Calculated properties

Formula  Symmetry  Case  Method  Remark  Result
non-crystalline HfO2 with 6.7 surface OH groups per square nanometer  -  reaction O-H* + Hf(NMe2)4 → O-Hf(NMe2)3* + HNMe2 (Hf(NMe2)4 = tetrakis(dimethylamido)hafnium) at a full inhibitor layer of acetylacetone (enol) (bound by Hacac + OH* → C5H7O2* + H2O; 3.3 per nm²), less one molecule per cell,, 1.19 nm² supercell  r2SCAN+rVV10  a surface atom is drawn up, over an unknown barrier; an unconfirmed saddle; one patch of a glass that a learned potential made  length of the reacting H–N bond in the transition-state structure 1.40 Å; length of the reacting Hf–O bond in the transition-state structure 2.22 Å; length of the reacting O–H bond in the transition-state structure 1.14 Å; length of the reacting Hf–N bond in the transition-state structure 2.24 Å
brookite TiO2 with 1 Zr for Ti in 8 formula units  -  stress-free, space group P1  HSE06 on r2SCAN+rVV10 geometries  not checked against measurements; the brookite cell's phonons weren't tested  theoretical band-gap energy 4.01 eV
amorphous Ga-Zn oxide (Ga:Zn = 2:1)  -  O atom (bonded to 2 Ga and 1 Zn at 1.81 to 2.00 Å), defect-free, quenched sample 2  LAK on r2SCAN geometries  such values missed their lab check; a learned potential made the glass; the sign means little, as η is near 1  C_Q(¹⁷O) -3.25 MHz
amorphous multicomponent oxide with In, Ga and Zn cations in a mole ratio of 1:4:1  -  O atom (bonded to 1 In and 2 Ga; 2.76 Å from the defect) at an O vacancy holding two H (charge +2; as one H on metal and a hydroxyl; the missing O was bonded to 1 In and 2 Ga; nearest metals Ga at 1.6 Å, Ga at 2.0 Å, In at 2.6 Å, Ga at 3.2 Å and Ga at 3.3 Å)  LAK on r2SCAN geometries  such values missed their lab check; a learned potential made the glass  C_Q(¹⁷O) 4.76 MHz
tetragonal (P42/nmc) Hf0.5Zr0.5O2 with Al on 12.5% of the cation sites and F on 6.25% of the anion sites  -  stress-free, one quasi-random Hf14Zr14Al4O60F4 cell  PBEsol  not checked against measurements; the tetragonal cell is distorted, and is tetragonal only on average  mean electronic dielectric constant 4.97
H loss from SiH4* to form SiH3* and H* on the Si-terminated (111) facet of C54-type TiSi2 already bearing 7.3 Cl adatoms per nm²  -  surface cell area 1.36 nm²  rev-vdW-DF2  this method missed its lab check on clean surfaces' barriers; the layer has a lower arrangement that the search missed; the surface itself rearranges; counts from the reactant's rearranged layer; the top may be too high, as its layer is in a higher form than the reactant's; may include a further rebuilding of the surface; the clean surface's value is doubtful; it binds differently on the clean surface  ETS(covered) − ETS(clean), both relative to the gas phase 0.63 eV
RuO4 on CO-precovered Ru(0001) (7.9 CO/nm²)  -  surface cell area 1.02 nm²  optB88-vdW//rev-vdW-DF2  the same calculation in rev-vdW-DF2 missed its lab check on clean surfaces; a bond is so stretched that an adsorbate may be little more than its pieces; an adsorbed state may be short-lived; it may split as it lands; a ligand has nearly left the adsorbed molecule  chemisorption or physisorption energy (negative if bound) -3.31 eV; change in adsorbate binding energy from the clean surface (positive = weakened, negative = strengthened) 1.38 eV
InF3(01-12)  -  ligand transfer F* + Si(CH3)4 → CH3* + SiF(CH3)3, which hands CH3 to a top In atom (originally bonded to 6 F), 1.17 nm² cell  transition-state theory on ωB97M-V//r2SCAN+rVV10  r2SCAN+rVV10 missed its lab check on barriers; a lower path may exist  log10 of the kinetic constant in s⁻¹ for the adsorbed molecule passing over the barrier at 150 °C 2.1; log10 of the kinetic constant in s⁻¹ for the adsorbed molecule passing over the barrier at 250 °C 4.1; log10 of the kinetic constant in s⁻¹ for the adsorbed molecule passing over the barrier at 350 °C 5.5
RhIn3  P42/mnm  r2SCAN-optimized geometry  r2SCAN  -  ρλ along the a axis at constant λ 47.3 ×10⁻¹⁶ Ω m²; resistivity–mean free path product for transport along c, constant-λ approximation 32.5 ×10⁻¹⁶ Ω m²; ρ0λ from the directionally averaged conductivity in the constant-mean-free-path approximation 41.0 ×10⁻¹⁶ Ω m²
amorphous multicomponent oxide with In, Ga and Zn cations in a mole ratio of 3:1:2  -  O atom (neighbours Ga at 1.85 Å (which has 5 O), Zn at 1.97 Å (4 O), Zn at 2.02 Å (4 O), In at 2.25 Å (4 O); 2.87 Å from the defect) at an O vacancy (charge 0; the missing O was bonded to 2 In and 1 Ga; nearest metals In at 1.5 Å, In at 1.6 Å, Ga at 2.9 Å, Ga at 3.1 Å and In at 3.4 Å), smeared by 1 eV, energy axis anchored to the peak position measured for ZnO  r2SCAN with a full core hole  not checked against measurements; a learned potential made the glass; it may ionize in a larger cell; includes a lasting rearrangement of the glass  maximum cross-section σ_max of the 1st of 3 O K-edge absorption peaks 0.94 Mb; σ_peak (O K-edge, 2nd of 3 peaks) 0.62 Mb; O K-edge absorption cross section at the 3rd of 3 peaks 0.62 Mb
an isolated pair of neutral Si and Ga atoms  -  lowest electronic state found, classical scattering by the repulsive part of the potential, by centre-of-mass energy  scalar-relativistic ωB97M-V  not checked against measurements  σm at 100 eV 3.07 Å²; σm at 300 eV 1.80 Å²; σm at 1000 eV 0.921 Å²; σm at 3000 eV 0.426 Å²
α-quartz SiO2  P3221  Fe on Si's site, charge 0, spin 2, about C2 symmetry, nucleus: O with 2 Si at 1.61 Å, 3.97 Å from the atom with the most spin, mean of 2 alike  HSE06  -  a_iso(¹⁷O) -0.48 MHz; ¹⁷O axial hyperfine parameter b with A∥ = a + 2b -0.24 MHz; ¹⁷O quadrupole coupling constant -5.35 MHz; EFG asymmetry parameter η 0.20; Voronoi atomic spin population ρ 0.001 electrons
amorphous indium zinc oxide with an atomic In:Zn ratio of 1:1  -  O atom (bonded to 1 In and 3 Zn; 3.84 Å from the defect) at interstitial H (charge -1; as a hydroxyl; nearest metals Zn at 2.7 Å, In at 2.7 Å, In at 2.8 Å, Zn at 2.8 Å and In at 3.0 Å)  r2SCAN  such values missed their lab check; a learned potential made the glass; it may ionize in a larger cell; metals trap two of the electrons, and in HSE06 such forms are almost never as stable as charge +1; includes a lasting rearrangement of the glass  C_Q(¹⁷O) -1.71 MHz; EFG asymmetry parameter η 0.62
Si(111) with a full layer of H, one on each top Si atom  -  etch step (*Si)2SiF2 → the surface without it + SiF2(g) (SiF2 leaving; once the site has reacted with 1 HF), 1.15 nm² surface cell  rev-vdW-DF2//r2SCAN+rVV10  r2SCAN+rVV10 missed its lab check on barriers; no saddle was found  activation energy barrier 2.65 eV
V_O with added H near the a-Al2O3/a-InGa3Zn2O8 interface  -  d_int = 5.2 Å (in a-Al2O3, from interface #1)  HISS  one site in one model; one charge is only metastable; the passivant doesn't stay bonded at the defect; the same calculation in HSE06 missed its lab check  (+3/+2) charge transition level above the a-InGa3Zn2O8 VBM 4.50 eV
gaseous WCp(CO)2⁺  -  singlet, cation of: dicarbonyl(cyclopentadienyl)tungsten  ωB97X-D3(BJ)  a ground state's spin is unsure  Hirshfeld charge on W 0.50 e; Hirshfeld fragment charge of Cp 0.37 e; stockholder (Hirshfeld) charge on each carbon monoxide ligand 0.06 e
HfZrO4  Pc  Al on Hf's site, polar orthorhombic phase, Hf and Zr in alternate (001) planes, charge +1, spin 1, about C1 symmetry, nucleus: O with 1 Al at 1.88 Å and 2 Zr at 2.06 to 2.22 Å, 2.61 Å from the atom with the most spin  HSE06  a lower, rearranged state exists  ¹⁷O principal hyperfine coupling constant (smallest in magnitude) -0.28 MHz; intermediate-magnitude principal value of the ¹⁷O hyperfine tensor -1.53 MHz; principal component of A(¹⁷O) with the largest absolute value -15.0 MHz; core-polarization contribution to the ¹⁷O isotropic hyperfine coupling constant 4.21 MHz
beta-gallium oxide  -  nearest-neighbor C_O–H_i pair, charge 0, spin 1/2, on the O site with 3 Ga at a mean 1.91 Å, about Cs symmetry, nucleus: O with 3 Ga at 1.84 to 1.94 Å, 3.0 Å from the atom with the most spin, mean of 2 alike  HSE06  this charge is never the stable one  a_iso(¹⁷O) -7.05 MHz; ¹⁷O axial hyperfine parameter b with A∥ = a + 2b -2.70 MHz; ¹⁷O quadrupole coupling constant 6.73 MHz; EFG asymmetry parameter η 0.06; Voronoi atomic spin population ρ 0.014 electrons; PAW-sphere s spin population of the atom 0.001 electrons
the gas-phase ion-pair formation e⁻ + Mo(EtCp)H2 → MoH2⁺ (rearranged) + EtCp⁻ + e⁻  -  -  r2SCAN-D4//ωB97X-D3(BJ)  not checked against measurements  Eth (thermochemical, 0 K) 8.96 eV
(111) surface of iridium with 25% of its fcc hollows occupied by oxygen in a 2×2 superstructure  -  Mo atom (in C5MoO5; bonded to 3 C and 2 O, and to 3 Ir of the surface) of reacted Mo(CO)6 (split into C5MoO5 (on Ir and O) and CO (on Ir)), coverage 0.98 × 10¹⁴ cm⁻²  PBEsol ΔSCF on r2SCAN+rVV10 geometries  not checked against measurements; other products may be lower; less sure for a transition metal in a compound  Mo 3d5/2 binding energy plus the adsorbate-free surface's work function minus the 3d5/2 binding energy of Mo bonded to 6 C in gaseous molybdenum hexacarbonyl -0.85 eV
amorphous InGaZnO4  -  H atom (neighbours Ga at 1.63 Å (which has 3 O), Zn at 1.85 Å (3 O); nearest O at 2.71 and 2.78 Å) at an O vacancy holding one H (charge +1; as H on metal; the missing O was bonded to 2 Ga and 1 Zn; nearest metals Ga at 1.8 Å, Zn at 2.0 Å, Ga at 2.8 Å, Zn at 3.2 Å and In at 3.3 Å)  LAK on r2SCAN geometries  such values missed their lab check, which had only other elements; a learned potential made the glass  ²H NMR quadrupolar coupling parameter C_Q 0.071 MHz; EFG asymmetry parameter η 0.21
amorphous In2O3  -  In atom (bonded to 5 O; 3.69 Å from the defect) at interstitial H (charge -1; as H on metal; nearest metals In at 1.8 Å, In at 2.0 Å, In at 2.2 Å, In at 3.0 Å and In at 3.4 Å)  r2SCAN  not checked against measurements; a learned potential made the glass; usually not the lowest form at this charge; includes a lasting rearrangement of the glass; without the cell's charged background, about 0.2 eV higher per unit of positive charge; with the core hole its sign may differ  initial-state In 1s core-level binding energy shift relative to the In average in the defect-free film -0.04 eV; initial-state In 1s core-level binding energy shift relative to the same atom in the defect-free structure 0.06 eV
VI3 + I channel of gas-phase VI4 dissociation  -  -  CCSD(T)//ωB97X-D3(BJ)  not checked against measurements; some of this molecule's thresholds have a large triples correction  bond dissociation energy (BDE) at 0 K 2.01 eV
wurtzite ZnO alloyed with Mg at 58.3% of the cation sites  -  cell and ions relaxed to zero stress, single Mg28Zn20O48 SQS cell  r2SCAN  not checked against measurements  piezoelectrically stiffened longitudinal sound velocity along the c axis 7.22 km s⁻¹